Computed values

RuFe2Pd [P4/mmm], (110) surface, 6.3 Å film; DFT (PBEsol) (remark: not the ground state); average distance from each atom to its closest neighbor: 2.508 angstrom; distance between the top and bottom atomic planes of the slab: 4.310 angstrom; shortest nearest-neighbor distance: 2.446 angstrom
antimony(III) telluride (Sb2Te3), Br(Te) defect (6-fold site) in a sheet, Br doping level: 4.76%; DFT (PBE); WF: 4.0 eV
ordered Al0.5Ga1.5O3 [R3]; PBE+D3 (remark: doubtful: it includes the strain energy of another functional's geometry); ΔE_mix vs. R-3 Al2O3 and R-3 Ga2O3: -3.885 meV atom⁻¹
LiAuI4 [P21/c], sheet, 2 layers; PBE+D3(BJ); electron effective mass: 1.55 mₑ
PtCoOSe [R3m], (11-20) face, slab thickness = 6.1 Å; DFT (PBEsol); average distance from each atom to its closest neighbor: 1.971 angstrom; distance between the top and bottom atomic planes of the slab: 5.086 angstrom; shortest nearest-neighbor distance: 1.785 angstrom
ordered Hf0.5Ti0.5N [P-6m2], (11-20) face, slab thickness = 7.5 Å; DFT-LDA; specific surface energy: 3.2 J m-2
Mg2In3AlO8 [R-3m]; DFT (PBEsol); orientationally averaged effective hole mass (harmonic average): 1.303 mₑ
InGaAlN3 [P3m1], (11-20) surface, 8.1 Å film; DFT (PBEsol); electron affinity χ: 4.4 eV
GeSi2O6 [C2], Al(Si) defect, Al doping level: 25%; rev-vdW-DF2; total spin moment m_s of the cell: 1 μB; max. atomic spin moment m_s: 0.214 μB
Ti2Te2P [R-3m]; PET-MAD-S 1.6 (machine-learned potential) (remark: doubtful: it includes the strain energy of another functional's geometry); ΔE_f: -1.0 eV per atom
NiPtPdAu [Cm]; DFT (PBEsol); max. atomic spin moment m_s: 0.791 μB
In2CTe [R3m], (11-20) face, slab thickness = 8.0 Å; DFT (PBE); electron affinity χ: 4.2 eV